Calculated properties

## CN₃Ti₆ (space group P2₁/m, no. 11), (100) face, 8.0-Å-thick slab
DFT-r2SCAN results
density of states within about 0.2 eV of the Fermi level: 0.495 states/eV per atom

## CaYPd4Al2 (space group P-6m2), Ta substituting for Y, 1 in 4
OFR2 results
density of states within about 0.4 eV of the Fermi level: 0.521 states/eV per atom

## GeLa₂Rh₃ (space group P6₃/mmc, no. 194), (10-10) face, 4.9-Å-thick slab
rev-vdW-DF2 results
calculated band gap: 0.00 eV

## CdHg₄SSe₄ (space group Imm2, no. 44), (010) face, 4.3-Å-thick slab
HSE12s results
calculated smallest direct gap: 1.964 eV

## Y4PtZn2Al (space group R-3m), (11-20) surface, 7.5 Å film
PET-MAD-S 1.6 (machine-learned potential) results
surface energy: 1.13 J/m²

## MgTe₇Zn₆ (space group R3m, no. 160), neutral Te-on-Zn antisite defect (TeZn) (site 6 of 6), 42-atom cell, μ_i = μ_i(pure element)
MACE-MPA-0 (machine-learned potential) results
formation energy: 2.41 eV

## AsPt₈Sc₂ (space group P4/mmm, no. 123), neutral Sc vacancy (VSc), 33-atom supercell
DFT-HSE06 results
density of states within about 0.4 eV of the Fermi level: 0.465 states/eV per atom

## Ag₅Au₃In₄ (space group P3m1, no. 156)
vdW-DF3-opt1 results
density of states within about 0.4 eV of the Fermi level: 0.304 states/eV per atom

## Ag₂Ba₃Sn₂ (space group C2/m, no. 12)
DFT-PBEsol results
formation energy: -0.49 eV per atom

## sulphotsumoite (Bi₃STe₂)
SCAN0 results
remark: doubtful
calculated widest gap near the Fermi level: 0.314 eV
calculated gap between filled and empty levels: 0.314 eV

## CrIr₅ (space group P4/mmm, no. 123), (110) face, 5.7-Å-thick slab
DFT-r2SCAN results
surface energy: 3.00 J/m²

## Cd8Hg2TeS3Se6 (space group Pm)
DFT-PBEsol results
density: 5.952 g/cm³
mean distance to the nearest neighbour: 2.590 Å
lattice constant c: 17.68 Å
β of the conventional cell: 98.06 °
mean distance from S to its 4 nearest neighbours: 2.558 Å
mean distance from Te to its 4 nearest neighbours: 2.773 Å

## VMo2TaS8 (space group P3m1), neutral Ta-on-Mo antisite (site 2 of 2), 36-atom cell
DFT-r2SCAN results
largest spin moment on one atom: 0.979 μB

## LaPtGa2Al (space group Imm2), (100) surface, 4.3 Å film
r²SCAN+SOC results
remark: doubtful: it includes the strain energy of another functional's geometry
surface energy: 1.35 J/m²

## columbite O₂Ti, As on the Ti site (AsTi), 1/8 substitution
MACE-MPA-0+D3(BJ) (machine-learned potential) results
substitution energy: 5.95 eV

## GaAl3N2P2 (space group P3m1), (11-20) surface, 3.5 Å film
HISS results
calculated band gap: 3.94 eV